Computed values

monoclinic Sc2InN3 (space group C2/c), neutral antisite In on the Sc sublattice (site 2 of 2), 36-atom cell, from the pure elements; TM (remark: doubtful: it includes the strain energy of another functional's geometry); formation energy 4.31 eV
tetragonal Li2HgBr4 (space group P-42m), neutral vacant Li site, 28-atom cell, from the pure elements; HSE06 (remark: doubtful: it includes the strain energy of another functional's geometry); formation energy 4.79 eV
Hf6CN5 (space group R-3), neutral N vacancy (site 1 of 3), 48-atom cell, from the pure elements; r²SCAN (remark: doubtful); formation energy 3.31 eV
trigonal ordered TaW0.5Mo0.5C2 (space group P3m1), neutral antisite Ta on the W sublattice, 32-atom cell, from the pure elements; PET-MAD-S 1.6 (machine-learned potential); formation energy -0.19 eV
HfW3N2 (space group P4mm), neutral W vacancy (site 2 of 3), 24-atom cell, from the pure elements; MACE-MPA-0 (machine-learned potential); formation energy 1.13 eV
tetragonal Sc3In2Al (space group P4/mmm), neutral antisite Sc on the In sublattice, 24-atom cell, from the pure elements; GGA-PBEsol; formation energy 0.81 eV
Mg3Y3RhCuZn (space group P3), neutral Rh-on-Mg antisite, 27-atom cell, from the pure elements; MACE-MPA-0 (machine-learned potential); formation energy -0.54 eV
monoclinic ordered WS0.25Te1.75 (space group Cm), neutral antisite Te on the W sublattice (site 3 of 4), 24-atom cell, from the pure elements; rev-vdW-DF2 (remark: doubtful: it includes the strain energy of another functional's geometry); formation energy 2.91 eV
V2AuS4 (space group Imm2), neutral S vacancy (4-fold site), 35-atom cell, from the pure elements; MACE-MPA-0 (machine-learned potential); formation energy 2.15 eV
monoclinic ordered GaP0.375As0.5Sb0.125 (space group Pm), neutral vacant Ga site (site 3 of 8), 32-atom cell, from the pure elements; GGA-PBEsol (remark: doubtful); formation energy 2.51 eV
orthorhombic Zr3WN6 (space group Cmc21), neutral vacant Zr site (site 2 of 2), 40-atom cell, from the pure elements; PET-OMat-S (machine-learned potential); formation energy 7.42 eV
triclinic ordered W0.75Mo0.25Se1.25Te0.75 (space group P1), neutral vacant Se site (site 2 of 5), 24-atom cell, from the pure elements; LDA (remark: doubtful: it includes the strain energy of another functional's geometry); formation energy 3.45 eV
Ca4MgSn3 (space group C2/c), neutral Mg vacancy, 32-atom cell, from the pure elements; HSE06 (remark: doubtful: it includes the strain energy of another functional's geometry); formation energy 1.98 eV
TaMoS4 (space group R3m), neutral H interstitial, 24-atom cell, from the pure elements; PET-OMAD-S (machine-learned potential) (remark: doubtful: it includes the strain energy of another functional's geometry); formation energy -0.27 eV
monoclinic Ga5Al7 (space group C2/m), neutral vacant Ga site (next to 10 Al and 2 Ga), 36-atom cell, Al-rich; r2SCAN+D4 (remark: doubtful); formation energy 0.50 eV
portlandite CaH2O2, neutral vacant H site, 70-atom cell, from the pure elements; r²SCAN; formation energy 2.99 eV
tetragonal Ca8PdAu5 (space group I-4), neutral vacant Au site (site 1 of 2), 28-atom cell, from the pure elements; LDA (remark: doubtful: it includes the strain energy of another functional's geometry); formation energy 1.49 eV
TiNb2WAl12 (space group Cmm2), neutral Nb vacancy (site 1 of 2), 48-atom cell, from the pure elements; r2SCAN+rVV10; formation energy 2.86 eV
Y2Ir4GaGe3 (space group P-4m2), neutral Ga-on-Ir antisite (site 2 of 3), 30-atom cell, from the pure elements; HSE06 (remark: doubtful: it includes the strain energy of another functional's geometry); formation energy 1.79 eV
tetragonal NaCd2InS4 (space group I-42m), neutral antisite In on the Na sublattice, 32-atom cell, from the pure elements; r²SCAN; formation energy 2.67 eV
cubic Mg4As3 (space group I-43d), neutral vacant Mg site, 56-atom cell, Mg-rich; GGA-PBEsol; formation energy 2.15 eV
monoclinic Au4In3SnSb4 (space group Cm), neutral antisite Sn on the Sb sublattice (site 2 of 4), 36-atom cell, from the pure elements; PET-MAD-S 1.6 (machine-learned potential); formation energy -0.32 eV
monoclinic Ca3Mg4Ge4 (space group C2/m), neutral vacant Ca site (13-fold site), 33-atom cell, from the pure elements; HSE06 (remark: doubtful: it includes the strain energy of another functional's geometry); formation energy 2.06 eV
orthorhombic Fe2Pt3Ni3 (space group Pmmm), neutral antisite Ni on the Fe sublattice, 32-atom cell, from the pure elements; PET-OMat-S (machine-learned potential); formation energy 0.41 eV